Simulation summary

Within r²SCAN+rVV10, RbLi2SbI6 (space group R-3) is found to have an I 5p-band center vs. VBM (occupied states) of -1.49 eV.
Zn2BiCsBr8 (space group R-3) was studied in r²SCAN+rVV10, where its Zn 3d-band center vs. VBM (occupied states) equals -5.81 eV, its number of electrons in occupied 4p states per Br atom equals 5.5 and its Br 4p-band center vs. VBM (occupied states) equals -1.73 eV.
Within r²SCAN+rVV10, U2Cs5S4AtCl8 (space group Immm) is found to have a S 3p-band center vs. VBM (occupied states) of -3.45 eV, a number of electrons in occupied 6p states per At atom of 5.7, an At 6p-band center vs. VBM (occupied states) of -1.44 eV, a number of electrons in occupied 3p states per Cl atom of 5.5 and a Cl 3p-band center vs. VBM (occupied states) of -3.25 eV.
Within r²SCAN+rVV10, Cs4PdP2Se8 (space group P21/c) is found to have a Se 4p-band center vs. VBM (occupied states) of -2.05 eV.
Within r²SCAN+rVV10, SnThK2S4 (space group P2/m) is found to have a Sn 5s-band center vs. VBM (occupied states) of -5.03 eV, a number of electrons in occupied 5p states per Sn atom of 1.6, a number of electrons in occupied 3p states per S atom of 4.8 and a S 3p-band center vs. VBM (occupied states) of -2.58 eV.
CdSb4Se7 (space group P-3m1) was studied in r²SCAN+rVV10, where its Se 4p-band center vs. VBM (occupied states) equals -3.08 eV.
Within r²SCAN+rVV10, BaAg2SiSe2S2 (space group C2) is found to have a Se 4p-band center vs. VBM (occupied states) of -3.33 eV, a number of electrons in occupied 3p states per S atom of 4.9 and a S 3p-band center vs. VBM (occupied states) of -3.79 eV.
Within r²SCAN+rVV10, HfSrK2Te4 (space group P2/m) is found to have a Te 5p-band center vs. VBM (occupied states) of -1.99 eV.
Ge4Se3S (space group P-1) was studied in r²SCAN+rVV10, where its S 3p-band center vs. VBM (occupied states) equals -3.57 eV.
Within r²SCAN+U+rVV10, Mn2AgTlBr6 (space group C2/c) is found to have a Mn 3d-band center vs. VBM (occupied states) of -3.54 eV, a number of electrons in occupied 4p states per Br atom of 5.5 and a Br 4p-band center vs. VBM (occupied states) of -2.25 eV.
AgBi2InSe5 (space group Cmc21) was studied in r²SCAN+rVV10, where its In 5s-band center vs. VBM (occupied states) equals -6.19 eV, its number of electrons in occupied 5p states per In atom equals 1.6, its number of electrons in occupied 4p states per Se atom equals 4.6 and its Se 4p-band center vs. VBM (occupied states) equals -2.72 eV.
Ag2CeBa2S5 (space group C2/m) was studied in r²SCAN+rVV10, where its Ce 4f-band center vs. VBM (occupied states) equals -1.19 eV, its number of electrons in occupied 3p states per S atom equals 5.0 and its S 3p-band center vs. VBM (occupied states) equals -2.32 eV.
ThRb2I4Cl2 (space group C2/m) was studied in r²SCAN+rVV10, where its I 5p-band center vs. VBM (occupied states) equals -1.02 eV, its number of electrons in occupied 3p states per Cl atom equals 5.4 and its Cl 3p-band center vs. VBM (occupied states) equals -2.28 eV.
AgLaSrS3 (space group C2/m) was studied in r²SCAN+rVV10, where its S 3p-band center vs. VBM (occupied states) equals -2.33 eV.
Within r²SCAN+rVV10, LaLiRbBr5 (space group C2/c) is found to have a Br 4p-band center vs. VBM (occupied states) of -0.86 eV.
In2LiRbI8 (space group P-3) was studied in r²SCAN+rVV10, where its I 5p-band center vs. VBM (occupied states) equals -1.27 eV.
Within r²SCAN+rVV10, Ba3GeSe4 (space group Pmn21) is found to have a Se 4p-band center vs. VBM (occupied states) of -1.34 eV.
Sn2Te5 (space group C2/m) was studied in r²SCAN+rVV10, where its Te 5p-band center vs. VBM (occupied states) equals -3.00 eV.
Within r²SCAN+U, PuKRb2Cl6 (space group P2_1/c) is found to have a Pu 5f-band center vs. VBM (occupied states) of -0.54 eV, a number of electrons in occupied 3p states per Cl atom of 5.6 and a Cl 3p-band center vs. VBM (occupied states) of -2.63 eV.
Within r²SCAN+rVV10, Sn2PbBaTe4 (space group P2/m) is found to have a Sn 5s-band center vs. VBM (occupied states) of -5.72 eV, a number of electrons in occupied 5p states per Sn atom of 1.9, a number of electrons in occupied 5s states per Te atom of 1.8, a Te 5s-band center vs. VBM (occupied states) of -10.74 eV, a number of electrons in occupied 5p states per Te atom of 4.6 and a Te 5p-band center vs. VBM (occupied states) of -2.09 eV.
NpRh2K2S6 (space group C2/m) was studied in r2SCAN, where its Np 5f-band center vs. VBM (occupied states) equals -0.66 eV, its number of electrons in occupied 3p states per S atom equals 4.5 and its S 3p-band center vs. VBM (occupied states) equals -3.09 eV.
SnBa2As2 (space group P2_1/c) was studied in r²SCAN+rVV10, where its As 4s-band center vs. VBM (occupied states) equals -9.78 eV, its number of electrons in occupied 4p states per As atom equals 4.4 and its As 4p-band center vs. VBM (occupied states) equals -1.55 eV.
CdSrGeCl6 (space group P4_2nm) was studied in r²SCAN+rVV10, where its Cl 3p-band center vs. VBM (occupied states) equals -2.14 eV.
Within r²SCAN+rVV10, PuCuCsS3 (space group Cmcm) is found to have a Pu 5f-band center vs. VBM (occupied states) of -1.43 eV, a number of electrons in occupied 3p states per S atom of 4.7 and a S 3p-band center vs. VBM (occupied states) of -2.81 eV.
Within r²SCAN+rVV10, In3SrCs3I8 (space group R-3m) is found to have an I 5p-band center vs. VBM (occupied states) of -1.75 eV.
Within r²SCAN+rVV10, InBa2SbTe5 (space group Pnma) is found to have a Sb 5s-band center vs. VBM (occupied states) of -8.47 eV, a number of electrons in occupied 5p states per Sb atom of 2.7, a number of electrons in occupied 5s states per Te atom of 1.8, a Te 5s-band center vs. VBM (occupied states) of -10.41 eV, a number of electrons in occupied 5p states per Te atom of 4.8 and a Te 5p-band center vs. VBM (occupied states) of -1.82 eV.
Within r²SCAN+rVV10, YIn2AlS6 (space group C2/c) is found to have a S 3p-band center vs. VBM (occupied states) of -2.11 eV.
Within r²SCAN+rVV10, GaKTe2 (space group C2/c) is found to have a Te 5s-band center vs. VBM (occupied states) of -10.39 eV, a number of electrons in occupied 5p states per Te atom of 4.6 and a Te 5p-band center vs. VBM (occupied states) of -1.67 eV.
Within r²SCAN+rVV10, HgK2SiS4 (space group C2) is found to have a S 3p-band center vs. VBM (occupied states) of -2.05 eV.
RbCu2TaS4 (space group Ama2) was studied in r2SCAN, where its S 3p-band center vs. VBM (occupied states) equals -3.15 eV.
InRbI2 (space group R-3m) was studied in r²SCAN+rVV10, where its I 5p-band center vs. VBM (occupied states) equals -1.63 eV.
Within r²SCAN+rVV10, HgLaFrTe3 (space group Cmcm) is found to have a Te 5s-band center vs. VBM (occupied states) of -10.31 eV, a number of electrons in occupied 5p states per Te atom of 4.8 and a Te 5p-band center vs. VBM (occupied states) of -1.49 eV.